{"compound": "Mg₅O₉H₈", "space_group": "P3̄m1, no. 164", "method": "r²SCAN+rVV10", "bulk modulus [GPa]": 64}
{"compound": "SnZn₂Hf", "space_group": "P4/mmm, no. 123", "method": "DFT-r2SCAN", "bulk modulus [GPa]": 106}